Computed values

At the PBEsol level, an orthorhombic Ru1 V4 W1(100) slab (Cmmm) (t_film = 8.4 Å) shows a mean density of states in a window of roughly ±0.2 eV centred on EF of 0.905 states/eV per atom.
According to HSE12, CsCl-type ScPt has a mean density of states in a window of roughly ±0.2 eV centred on EF of 0.436 states/eV per atom and an average electron speed at the Fermi level of 9.864 10⁵ m/s.
At the PBEsol level, the (110) surface of V3Se4 (C2/m) (9.6 Å film) (remark: not the ground state) shows a mean density of states in a window of roughly ±0.2 eV centred on EF of 0.595 states/eV per atom, a spin polarization near EF of 31.83 % and a highest spin magnetic moment among all atomic sites of 1.702 μB.
At the r2SCAN+SOC level, tetragonal Ir1 Pd3 Pt4 (I4/mmm) shows a mean density of states in a window of roughly ±0.2 eV centred on EF of 1.366 states/eV per atom.
According to HSE06, a monoclinic N4 W3 Zr3(100) slab (C2) (t_film = 15.7 Å) has a mean density of states in a window of roughly ±0.2 eV centred on EF of 0.343 states/eV per atom.
According to PBEsol, the (010) surface of Pt3In2Sb (Cmcm) (10.6 Å film) (remark: doubtful) has a mean density of states in a window of roughly ±0.2 eV centred on EF of 0.472 states/eV per atom.
At the PBEsol level, a tetragonal Nb5 S4(101) slab (I4/m) (t_film = 12.5 Å) shows a mean density of states in a window of roughly ±0.2 eV centred on EF of 0.595 states/eV per atom.
At the r2SCAN+rVV10 level, a sheet of TaSSe (R3m) (2 layers) shows a mean density of states in a window of roughly ±0.2 eV centred on EF of 0.765 states/eV per atom.
At the N12 level, FeSi-type PdGa shows a mean density of states in a window of roughly ±0.2 eV centred on EF of 0.277 states/eV per atom.
At the vdW-DF3-opt2 level, tetragonal Al2 Cu1 Sc3 (P4/mmm) shows a mean density of states in a window of roughly ±0.2 eV centred on EF of 0.695 states/eV per atom.
According to r2SCAN+SOC, a rhombohedral Mg1 Pd4 Sn2 Y1(10-10) slab (R-3m) (t_film = 4.0 Å) has a mean density of states in a window of roughly ±0.2 eV centred on EF of 0.556 states/eV per atom.
According to HSE06, a (110) slab of Cu1 Ti1 Zr1 (t ≈ 9 Å, outermost Cu atoms replaced with Au) has a mean density of states in a window of roughly ±0.2 eV centred on EF of 0.493 states/eV per atom, a spin polarization near EF of 12.32 % and a highest spin magnetic moment among all atomic sites of 1.186 μB.